{"formula": "Si₀.₅Ge₀.₅(100)(2×1) with one Cl per dimer atom", "case": "etch step (*Si)GeCl3 → *SiCl + GeCl2(g) (GeCl2 leaving; once the site has reacted with 2 Cl2), Ge site, starting bonds (Å): Cl 2.17, Cl 2.17, Cl 2.17, Si 2.52, cell 1.22 nm²", "xc": "transition-state theory on HSE06-D3(BJ)//r2SCAN+rVV10 with a ωB97M-V cluster correction", "remark": "r2SCAN+rVV10 missed its lab check on barriers; includes the strain of a crowded layer; one random arrangement of the alloy", "log10 of the rate constant (s⁻¹) from an intermediate at 25 °C": 10.4, "log10 of the rate constant (s⁻¹) from an intermediate at 250 °C": 11.5, "log10 of the rate constant (s⁻¹) from an intermediate at 600 °C": 12.1}
{"formula": "H₂S(ads) on bare monoclinic-phase HfO₂(001)", "case": "coverage 0.95 per nm², reacted: split into SH (on Hf) and H (on O), 1 S-H bond opened", "xc": "ωB97M-V//r2SCAN+rVV10", "remark": "not checked against measurements; the surface is metastable, as it has a lower form; other products may be lower", "adsorption energy of the reacted state relative to the gas-phase molecule (negative if exothermic) [eV]": -2.42}
{"formula": "bare Ir(111)", "case": "surface Ir atom (bonded to 9 Ir, and to Zr of the adsorbate; 0.1 Å above the adsorbate-free surface's top heavy atom) beside reacted ZrCp(NMe2)3 (split into C9H17N2Zr (on Ir) and C2H6N (on Ir)), coverage 0.98 per nm²", "xc": "PBEsol ΔSCF on r2SCAN+rVV10 geometries", "remark": "its lab check passed, but had no case like this; other products may be lower", "Ir 4f7/2 BE (vs. EF, one-point calibration to experiment) [eV]": 60.37, "Ir 4f7/2 core-level shift with respect to the substrate line [eV]": -0.44}
{"formula": "gaseous SnH(vinyl)", "case": "name: hydrido(vinyl)tin", "xc": "CCSD(T)//ωB97X-D3(BJ)", "remark": "not checked against measurements", "vertical ionisation energy (VIE) [eV]": 8.54, "IP_ad (cation rearranges during geometry optimization) [eV]": 6.68, "vertical EA [eV]": 0.99, "adiabatic electron affinity [eV]": 1.10, "VDE of the anion [eV]": 1.08}
{"formula": "hydrogen interstitial defect in amorphous In-Ga-Zn oxide of metal composition In:Ga:Zn = 10:1:1", "case": "-1 charge state, H–In bond lengths 1.81 Å and 2.02 Å, shortest H···O distance 2.74 Å", "xc": "DFT (r2SCAN)", "remark": "a learned potential made the glass; this method's wavenumbers just missed their lab check", "highest-frequency H vibrational mode (harmonic) [cm^-1]": 1491, "Bader charge on H [e]": -0.42}
{"formula": "NiMgGe", "sg": "#62", "case": "orientation-averaged, single crystal, diffuse surface scattering (p = 0)", "xc": "RPBE + a Boltzmann size-effect model", "remark": "not checked against measurements; its bulk resistivity comes from a calculation that missed its lab check", "295 K resistivity of a square nanowire, 5 nm × 5 nm cross-section [uOhm cm]": 55.8, "295 K resistivity of a square nanowire, 10 nm × 10 nm cross-section [uOhm cm]": 38.9, "295 K resistivity of a square nanowire, 20 nm × 20 nm cross-section [uOhm cm]": 30.2, "295 K resistivity of a square nanowire, 50 nm × 50 nm cross-section [uOhm cm]": 25.1}
{"formula": "the gas-phase dissociative ionization e⁻ + Hf(NMe2)3(OEt) → Hf(NMe2)3⁺ + OEt + 2 e⁻", "xc": "r2SCAN-D4//ωB97X-D3(BJ)", "remark": "not checked against measurements; a structure keeps a stray imaginary mode", "reaction threshold energy from thermochemistry at 0 K [eV]": 10.27}
{"formula": "NiSi", "sg": "#62", "case": "unsupported Ø 1.26 nm nanowire with [001] axial orientation, made, 58-atom Ni₂₉Si₂₉ repeat unit", "xc": "RPBE on rescaled r2SCAN geometries", "remark": "not checked against measurements; partly reconstructed from the ideal cut", "formation energy per atom relative to the parent bulk crystal at 0 K [eV per atom]": 0.398, "excess energy per unit nominal surface area at 0 K [J m⁻²]": 1.63}
{"formula": "gas-phase reaction MoOCl3 + SiH4 → Mo(O)HCl2 + SiH3Cl", "xc": "PBE0-D3(BJ)", "remark": "not checked against measurements", "enthalpy of activation at 298 K (one step, relative to separated reactants) [kJ/mol]": 42.0, "ΔS‡ (298 K, 1 bar), one step, relative to separated reactants [J/(mol K)]": -153}
{"formula": "oxygen vacancy in amorphous Ga₂O₃", "case": "number of atoms: 180, sample index: 7, Fermi level: CBM, reference: ½O₂", "xc": "HSE06 (relaxed in HSE06)", "remark": "a learned potential made the glass; not checked against measurements; corrected for the glass's own relaxation", "combined formation (lowest) and long-range migration energy, E_f + Eb, in the +2 charge state [eV]": 4.78}
{"formula": "gas-phase dissociation InMe(NH3) → In(NH3) + CH3", "xc": "PBE0-D3(BJ)//ωB97X-D3(BJ)", "remark": "not checked against measurements", "bond cleavage energy at 0 K [eV]": 2.18}
{"formula": "zinc-blende CdS", "sg": "F-43m", "case": "B on Cd's site", "xc": "DD-RSH-CAM", "remark": "a further charge may be stable; this method missed its lab check", "max. stable charge state q [e]": 1, "lowest thermodynamically stable charge state [e]": 0.00}